First-principles data

At the r2SCAN+rVV10 level, the band of the bend of SiH bonded to three Si (24 modes per cell) on H/Si(110) at 1 ML coverage (one H atop each surface Si) (1.3 nm² cell) shows a harmonic wavenumber of the band's lowest mode of 601 cm-1, a harmonic wavenumber of the band's highest mode of 667 cm-1, a harmonic wavenumber (as seen by a field normal to the surface) of 614 cm-1 and a harmonic wavenumber (as seen by a field parallel to the surface) of 629 cm-1.
According to DFT (PBEsol), Zr-substituted perovskite BaTiO₃ (2 Zr on Ti sites per 8 formula units) (one quasi-random cell, stress-free, space group Cm, pseudocubic axes a ≤ b ≤ c) (remark: the same calculation in PBEsol on the r2SCAN+rVV10 structure missed its lab check) has an optical permittivity along a of 5.63, an optical permittivity along b of 5.63 and an optical permittivity along c of 5.31.
At the r2SCAN-D4//ωB97X-D3(BJ) level, the gas-phase dipolar dissociation e⁻ + Ba(OH) → Ba⁺ + OH⁻ + e⁻ (remark: not checked against measurements) shows a thermochemical threshold energy at 0 K of 8.10 eV.
At the scalar-relativistic Hartree-Fock level, a pair of neutral Ru and Ba atoms in vacuum (lowest electronic state found, head-on collision, by centre-of-mass energy) (remark: not checked against measurements) shows a distance of closest approach (at 3000 eV) of 0.520 Å.